According to DFT-HSE06, a substitutional vanadium impurity at the Rh site in Sr<sub>2</sub>RhTaO<sub>6</sub> (strontium rhodium tantalum oxide) [I4/m] has a charge-state transition level (+2/+1) referenced to the VBM of 0.39 eV, a charge-state transition level (+2/+1) under the CBM of 2.63 eV, a charge-state transition level (+1/0) referenced to the VBM of 1.32 eV, a charge-state transition level (+1/0) under the CBM of 1.69 eV, a charge-state transition level (0/-1) referenced to the VBM of 2.86 eV and a charge-state transition level (0/-1) under the CBM of 0.16 eV.
According to DFT-r2SCAN, the (001) surface plane of EuCuOSe [P4/nmm] (terminated by half a plane of Cu over Se) has a μ<sub>loc</sub> (topmost Eu atoms) of 6.12 μ_B.
According to r2SCAN with HSE06 band edges, a substitutional N impurity at the O site in SrSiO<sub>3</sub> [Pm-3m] (at the chemical potential limit most favorable to the defect) has a formation energy at the VBM for charge state +1 of 1.11 eV, a formation energy at the VBM for charge state 0 of 2.42 eV and a formation energy at the VBM for charge state -1 of 4.59 eV.
According to DFT-r2SCAN, the (110) surface plane of Sc<sub>4</sub>SeS<sub>3</sub> [Cmmm] (terminated by half a plane of SeS over 2 Sc) has a tensile surface stress τ averaged over in-plane directions of 1.7 N/m.
At the DFT-r2SCAN level, a neutral Cr monovacancy in HfCrP (hafnium chromium phosphide) [Pnma] (at the Cr-rich extreme) shows a formation enthalpy of 1.03 eV.
According to DFT-r2SCAN, a dilute Cu impurity in C14 TiFe<sub>2</sub> (remark: it replaces Fe) has a dissolution energy at saturation of 0.42 eV and a volume difference relative to the pure host of -0.5 Å³ per solute atom.
At the r2SCAN with HSE06 band edges level, a P monovacancy in Ga<sub>5</sub>P<sub>3</sub>Se<sub>3</sub> [Pmm2] (1c site (0.5, 0, 0.75)) (remark: further charges may be stable) shows a number of singly occupied orbitals in the 0 charge state of 1, a number of singly occupied orbitals in the -1 charge state of 0.00, a number of singly occupied orbitals in the -2 charge state of 1 and a number of singly occupied orbitals in the -3 charge state of 0.00.
At the r2SCAN+rVV10 with HSE06 band edges level, interstitial Tl in TlDySe2 [R-3m] (in the growth that favours it most) shows a formation energy ΔE<sub>f</sub> with the Fermi level at the center of the bandgap of 2.14 eV.
According to DFT-r2SCAN, a neutral Y vacancy in Y5Ge3C [P63/mcm] (site 4d at 1/3 2/3 0, Y-rich) (remark: Another defect let the crystal relax to a form that is 5 meV per atom lower, so the crystal may be unstable, though in a metal so small a gain may come from the sampling of k-points) has a formation energy before relaxation of 3.34 eV.
According to r2SCAN with HSE06 band edges, a substitutional Fe impurity at the Zn site in ZnAu<sub>2</sub>F<sub>8</sub> (zinc gold fluoride) [P2<sub>1</sub>/c] (at the chemical potential limit most favorable to the defect) has a formation energy ΔE<sub>f</sub> with the Fermi level at the center of the bandgap of 0.64 eV.
At the r2SCAN with HSE06 band edges level, a substitutional F impurity at the O site in Sr<sub>2</sub>Al<sub>2</sub>O<sub>5</sub> (strontium aluminum oxide) [Ima2] (growth environment most conducive to this defect, lattice site 8c (0.14, 0.05, 0.49)) (remark: further charges may be stable) shows a formation energy at the VBM for charge state +1 of -2.57 eV.
At the DFT-r2SCAN level, the (100) surface plane of SrCu<sub>2</sub>S<sub>2</sub> (strontium copper sulfide) [Pnma] (terminated by Cu over Cu and S, from the bulk band edges) shows an ionisation energy of 4.81 eV.
At the DFT-r2SCAN level, the (100) surface of BaMo3O10 [P21/c] (ending in 2 O over O) shows an outward relaxation of surface O atoms relative to the slab center of -0.01 Å.
According to r2SCAN+U, a random alloy of BaMo0.7Sn0.3(PO4)2 [P-1] has a mean abs. μ<sub>spin</sub> in Mo spheres of 1.11 μ_B.
At the DFT-r2SCAN level, the (10-10) surface plane of Ni2In-type Zr<sub>2</sub>Al (terminated by ZrAl over ZrAl and, on the other side, terminated by 2 Zr over ZrAl) shows an averaged surface energy E<sub>surf</sub> of 1.98 J/m² and a mean tensile surface stress averaged over in-plane directions of 1.0 N/m.
According to r2SCAN+U, the (112) surface plane of CaZnFe(AsO<sub>4</sub>)<sub>2</sub>(O<sub>2</sub>) [P-1] (terminated by half a plane of Ca over O) has an outward relaxation of surface Ca atoms relative to the slab center of -1.04 Å.
At the DD-RSH-CAM level, a substitutional Mg impurity at the In site in InAl<sub>3</sub>P<sub>4</sub> (indium aluminum phosphide) [P-43m] shows a charge-state transition level (0/-1) referenced to the VBM of 0.25 eV and a charge-state transition level (0/-1) under the CBM of 2.31 eV.
According to r2SCAN+U, the (11-20) surface plane of Bi<sub>2</sub>NiTiO<sub>6</sub> (bismuth nickel titanium oxide) [R3] (terminated by O over O and O, from the bulk band edges) has an electron affinity χ of 2.97 eV.
According to DFT-HSE06, H in an interstitial position in zincblende InP has a charge-state transition level (+1/-1) referenced to the VBM of 1.33 eV and a charge-state transition level (+1/-1) under the CBM of 0.03 eV.
At the DFT-r2SCAN level, the (111) surface plane of Tm-Ir compound TmIr<sub>2</sub> [Fd-3m] (terminated by half a plane of Tm over 3 Ir) shows an E<sub>vac</sub> − E<sub>F</sub> of 3.24 eV.
At the r2SCAN with HSE06 band edges level, a substitutional Si impurity at the Sb site in BiSnSbO<sub>6</sub> [P-31c] (remark: further charges may be stable) shows a zero-phonon line (ZPL) for electron capture at q = 0 of 2.85 eV, a Franck–Condon relaxation energy on electron trapping by the 0 charge state of 1.31 eV, a ⟨ħω⟩ (e⁻ capture, initial q = 0) of 59 meV, a lower bound on the electron–phonon coupling strength (Huang–Rhys S) for electron capture at defect charge 0 of 22.3, a classical CC-diagram barrier to nonradiative electron trapping by a defect of charge 0 of 0.45 eV and an E<sub>em</sub> (radiative e⁻ capture, initial charge 0) of 1.53 eV.
According to r2SCAN+rVV10 with HSE06 band edges, a substitutional P impurity at the Se site in AlSiSe<sub>3</sub> [P-31m] (at the chemical potential limit most favorable to the defect) has a formation energy at the VBM for charge state +1 of 1.15 eV, a formation energy at the VBM for charge state 0 of 1.54 eV and a formation energy at the VBM for charge state -1 of 2.51 eV.
According to DFT-r2SCAN, the (111) surface plane of Y<sub>2</sub>Zn<sub>3</sub>Ge (yttrium zinc germanide) [Fmmm] (terminated by 2 Zn over 2 Y) has an outward relaxation of surface Zn atoms relative to the slab center of -0.20 Å.
According to DFT-HSE06, the (100) surface plane of Ba<sub>2</sub>SmOsO<sub>6</sub> (barium samarium osmium oxide) [Fm-3m] (terminated by SmOsO<sub>4</sub> over O, from the bulk band edges) (remark: 4f levels left out) has an ionisation energy of 4.48 eV.
According to DFT-r2SCAN, Nb5Ru4Si4 [I4/m] has a cell volume per atom of 15.1 Å^3/atom.
According to r2SCAN+U+rVV10, rhombohedral Li2WBr6 [R-3] has a cell volume per atom of 25.7 Å^3/atom.
According to r2SCAN+rVV10, Sr3Ir [Cmcm] has an enthalpy of formation of -0.14 eV atom⁻¹.
According to DFT-HSE06, the (110) surface plane of pyrite-type MgTe<sub>2</sub> (terminated by Te over Mg<sub>2</sub>Te<sub>2</sub>, from the bulk band edges) has an electron affinity χ of 3.73 eV.
At the r2SCAN with HSE06 band edges level, a Si-on-Al antisite defect in kyanite (Al<sub>2</sub>SiO<sub>5</sub>) (2i site at (0.04, 0.32, 0.3)) shows a number of singly occupied orbitals in the +1 charge state of 0.00, a number of singly occupied orbitals in the 0 charge state of 1 and a number of singly occupied orbitals in the -1 charge state of 0.00.
At the DFT-HSE06 level, a random solid solution of Mg<sub>0.364</sub>Hg<sub>0.636</sub>S [F-43m] shows a calculated energy gap of 1.55 eV.
According to DFT-HSE06, the (001) surface plane of CuCd<sub>2</sub>GaTe<sub>4</sub> (copper cadmium gallium telluride) [I-42m] (terminated by half a plane of Cd over 2 Te, from the bulk band edges) has an electron affinity χ of 3.71 eV.
At the r2SCAN+rVV10 level, a random alloy of Cu2HgSnTe3S [I-42m] shows a cell volume per atom of 27.3 Å^3/atom.